Crystal, Symmetry, System, Functional, Remark, Result
Cu, "Fm-3m, #225", "periodically ordered alloy containing 1 Zr_Cu per 16 Cu lattice sites, charge-neutral Cu₁₅Zr supercell (Fmmm) under uniaxial tensile stress along [110]", DFT (r2SCAN), -, strain energy at 7.5% tensile strain 13.9 meV atom⁻¹; strain energy at 10% tensile strain 18.7 meV atom⁻¹
CdTe, "F-43m, #216", "(110)[001] shear loading, all other σij = 0", DFT (r2SCAN), -, elastic strain energy per atom at a shear strain of 1.4% 0.4 meV atom⁻¹; elastic strain energy per atom at a shear strain of 3.5% 2.7 meV atom⁻¹; elastic strain energy per atom at a shear strain of 7% 10.8 meV atom⁻¹; elastic strain energy per atom at a shear strain of 10.5% 24.5 meV atom⁻¹; elastic strain energy per atom at a shear strain of 14% 44.0 meV atom⁻¹; elastic strain energy per atom at a shear strain of 17.5% 69.8 meV atom⁻¹
AlAs, "F-43m, #216", "(111) biaxial tension, equal in-plane strains, zero out-of-plane normal stress", DFT (r2SCAN), -, stored elastic energy when biaxially strained by 24% 811.4 meV atom⁻¹; stored elastic energy when biaxially strained by 26% 905.2 meV atom⁻¹
NiSi2, Fm-3m, "fluorite-type structure, in tension along [100], other stresses relaxed", DFT (r2SCAN), past the first instability in r2SCAN, strain energy at 40% tensile strain 458.4 meV atom⁻¹; strain energy at 42.5% tensile strain 505.1 meV atom⁻¹; strain energy at 45% tensile strain 552.9 meV atom⁻¹; strain energy at 47.5% tensile strain 601.5 meV atom⁻¹; strain energy at 50% tensile strain 651.2 meV atom⁻¹; strain energy at 52.5% tensile strain 701.7 meV atom⁻¹
ZrAl₃, "I4/mmm, #139", "D0₂₃, [001] tension, lattice free to relax in all other stress components", DFT (r2SCAN), past the first instability in r2SCAN, strain energy at 15% tensile strain 192.6 meV atom⁻¹; strain energy at 17.5% tensile strain 247.2 meV atom⁻¹; strain energy at 20% tensile strain 302.2 meV atom⁻¹; strain energy at 22.5% tensile strain 352.4 meV atom⁻¹
TiN, "Fm-3m, #225", "periodically ordered alloy containing 1 S_N per 8 N lattice sites, neutral Ti8N7S cell of symmetry Fm-3m, in tension along [100], other stresses relaxed", DFT (r2SCAN), -, strain energy at 15% tensile strain 201.1 meV atom⁻¹; strain energy at 17.5% tensile strain 245.8 meV atom⁻¹; strain energy at 20% tensile strain 289.8 meV atom⁻¹
CoAl, "Pm-3m, #221", under [111] uniaxial compressive stress, DFT (r2SCAN), past the first instability in r2SCAN, strain energy at 30% compressive strain 3285.1 meV atom⁻¹
ZrN, "Fm-3m, #225", under [111] uniaxial tensile stress, DFT (r2SCAN), -, strain energy at 1% tensile strain 1.2 meV atom⁻¹; strain energy at 2.5% tensile strain 7.6 meV atom⁻¹; strain energy at 5% tensile strain 30.2 meV atom⁻¹; strain energy at 7.5% tensile strain 67.2 meV atom⁻¹; strain energy at 10% tensile strain 118.3 meV atom⁻¹; strain energy at 12.5% tensile strain 182.9 meV atom⁻¹
ScN, "Fm-3m, #225", "(111)[11-2] shear loading, all other σij = 0", DFT (r2SCAN), past the first instability in r2SCAN, elastic strain energy per atom at a shear strain of 31.5% 513.3 meV atom⁻¹; elastic strain energy per atom at a shear strain of 35% 613.0 meV atom⁻¹; elastic strain energy per atom at a shear strain of 38.5% 715.1 meV atom⁻¹; elastic strain energy per atom at a shear strain of 42% 819.7 meV atom⁻¹; elastic strain energy per atom at a shear strain of 45.5% 924.3 meV atom⁻¹; elastic strain energy per atom at a shear strain of 49% 1028.8 meV atom⁻¹
W, "Pm-3n, #223", "A15 crystal, stretched in the [111] direction, cell otherwise free to relax", DFT (r2SCAN), -, strain energy at 15% tensile strain 247.6 meV atom⁻¹; strain energy at 17.5% tensile strain 317.7 meV atom⁻¹; strain energy at 20% tensile strain 386.4 meV atom⁻¹; strain energy at 22.5% tensile strain 453.0 meV atom⁻¹
Ru, Fm-3m, "in shear on (111) along [-1-12], other stresses relaxed", DFT (r2SCAN), -, elastic strain energy per atom at a shear strain of 1.4% 1.3 meV atom⁻¹; elastic strain energy per atom at a shear strain of 3.5% 7.9 meV atom⁻¹; elastic strain energy per atom at a shear strain of 7% 32.3 meV atom⁻¹
NbN, "Fm-3m, #225", under [110] uniaxial compressive stress, DFT (r2SCAN), "in r2SCAN the structure is unstable, or nearly so, even before it's strained", strain energy at 7% compressive strain 43.7 meV atom⁻¹; strain energy at 8% compressive strain 51.5 meV atom⁻¹
Pt, "Fm-3m, #225", under [100] uniaxial tensile stress, DFT (r2SCAN), "a lower, probably false magnetic state was set aside; past the first instability in r2SCAN", strain energy at 22.5% tensile strain 298.2 meV atom⁻¹; strain energy at 25% tensile strain 356.7 meV atom⁻¹; strain energy at 27.5% tensile strain 416.0 meV atom⁻¹; strain energy at 30% tensile strain 475.5 meV atom⁻¹; strain energy at 32.5% tensile strain 534.5 meV atom⁻¹; strain energy at 35% tensile strain 592.8 meV atom⁻¹
CaO, Fm-3m, "in shear on (111) along [11-2], other stresses relaxed", DFT (r2SCAN), past the first instability in r2SCAN, elastic strain energy per atom at a shear strain of 21% 155.1 meV atom⁻¹; elastic strain energy per atom at a shear strain of 24.5% 206.3 meV atom⁻¹; elastic strain energy per atom at a shear strain of 28% 262.2 meV atom⁻¹; elastic strain energy per atom at a shear strain of 31.5% 321.7 meV atom⁻¹; elastic strain energy per atom at a shear strain of 35% 384.0 meV atom⁻¹; elastic strain energy per atom at a shear strain of 38.5% 447.9 meV atom⁻¹
InP, "F-43m, #216", "periodically ordered alloy containing 1 Ge_In per 8 In lattice sites, neutral In₇GeP₈ supercell, space group F-43m, (111)[11-2] shear, all other stress components relaxed", DFT (r2SCAN), -, elastic strain energy per atom at a shear strain of 21% 56.0 meV atom⁻¹; elastic strain energy per atom at a shear strain of 24.5% 73.4 meV atom⁻¹; elastic strain energy per atom at a shear strain of 28% 92.6 meV atom⁻¹; elastic strain energy per atom at a shear strain of 31.5% 113.3 meV atom⁻¹; elastic strain energy per atom at a shear strain of 35% 134.8 meV atom⁻¹; elastic strain energy per atom at a shear strain of 38.5% 156.8 meV atom⁻¹
ZrSi₂, "Cmcm, #63", "C49 structure, axes c < a < b, in shear on (100) along [001], other stresses relaxed", DFT (r2SCAN), past the first instability in r2SCAN, elastic strain energy per atom at a shear strain of 14% 116.7 meV atom⁻¹; elastic strain energy per atom at a shear strain of 17.5% 173.4 meV atom⁻¹; elastic strain energy per atom at a shear strain of 21% 234.9 meV atom⁻¹; elastic strain energy per atom at a shear strain of 24.5% 297.7 meV atom⁻¹; elastic strain energy per atom at a shear strain of 28% 359.0 meV atom⁻¹
ZnO, "P6₃mc, #186", "WZ, isotropic in-plane tensile strain in (10-10), out-of-plane σzz = 0", DFT (r2SCAN), past the first instability in r2SCAN, stored elastic energy when biaxially strained by 14% 262.8 meV atom⁻¹; stored elastic energy when biaxially strained by 15% 295.2 meV atom⁻¹; stored elastic energy when biaxially strained by 16% 322.6 meV atom⁻¹
W₅Si₃, "I4/mcm, #140", "W₅Si₃-type phase, stretched in the [110] direction under uniaxial stress conditions", DFT (r2SCAN), past the first instability in r2SCAN, strain energy at 12.5% tensile strain 190.3 meV atom⁻¹; strain energy at 15% tensile strain 248.5 meV atom⁻¹; strain energy at 17.5% tensile strain 306.3 meV atom⁻¹; strain energy at 20% tensile strain 361.0 meV atom⁻¹
CuI, "F-43m, #216", under [100] uniaxial tensile stress, DFT (r2SCAN), -, strain energy at 15% tensile strain 53.2 meV atom⁻¹; strain energy at 17.5% tensile strain 72.8 meV atom⁻¹; strain energy at 20% tensile strain 95.5 meV atom⁻¹; strain energy at 22.5% tensile strain 121.1 meV atom⁻¹; strain energy at 25% tensile strain 149.6 meV atom⁻¹; strain energy at 27.5% tensile strain 180.7 meV atom⁻¹
HfO2, Pca21, "polar orthorhombic structure, axes b < c < a, in tension along [010], other stresses relaxed", DFT (r2SCAN), -, strain energy at 1% tensile strain 1.2 meV atom⁻¹; strain energy at 2.5% tensile strain 7.5 meV atom⁻¹; strain energy at 5% tensile strain 30.0 meV atom⁻¹; strain energy at 7.5% tensile strain 67.0 meV atom⁻¹; strain energy at 10% tensile strain 117.2 meV atom⁻¹; strain energy at 12.5% tensile strain 178.2 meV atom⁻¹
TiAl₃, "I4/mmm, #139", "D0₂₂, uniaxial tension along [001], other stresses relaxed", DFT (r2SCAN), -, strain energy at 1% tensile strain 1.1 meV atom⁻¹; strain energy at 2.5% tensile strain 6.6 meV atom⁻¹; strain energy at 5% tensile strain 25.5 meV atom⁻¹; strain energy at 7.5% tensile strain 55.2 meV atom⁻¹; strain energy at 10% tensile strain 93.9 meV atom⁻¹; strain energy at 12.5% tensile strain 140.2 meV atom⁻¹
Ge₃N₄, "P6₃/m, #176", "β-Si₃N₄ structure, uniaxial tensile stress along [0001]", DFT (r2SCAN), -, strain energy at 1% tensile strain 1.5 meV atom⁻¹; strain energy at 2.5% tensile strain 9.0 meV atom⁻¹; strain energy at 5% tensile strain 34.4 meV atom⁻¹; strain energy at 7.5% tensile strain 73.0 meV atom⁻¹; strain energy at 10% tensile strain 122.1 meV atom⁻¹; strain energy at 12.5% tensile strain 179.2 meV atom⁻¹
Co, "Fm-3m, #225", "(111)[-1-12] shear loading, all other σij = 0", DFT-PBEsol, past the first instability in PBEsol, elastic strain energy per atom at a shear strain of 17.5% 97.6 meV atom⁻¹; elastic strain energy per atom at a shear strain of 21% 140.2 meV atom⁻¹; elastic strain energy per atom at a shear strain of 24.5% 185.9 meV atom⁻¹; elastic strain energy per atom at a shear strain of 28% 231.5 meV atom⁻¹; elastic strain energy per atom at a shear strain of 31.5% 276.3 meV atom⁻¹
InN, "P6₃mc, #186", "wurtzite, uniaxial tension along [2-1-10], all other stress components relaxed", DFT (r2SCAN), -, strain energy at 1% tensile strain 0.8 meV atom⁻¹; strain energy at 2.5% tensile strain 4.6 meV atom⁻¹; strain energy at 5% tensile strain 17.8 meV atom⁻¹; strain energy at 7.5% tensile strain 38.7 meV atom⁻¹; strain energy at 10% tensile strain 66.1 meV atom⁻¹; strain energy at 12.5% tensile strain 99.1 meV atom⁻¹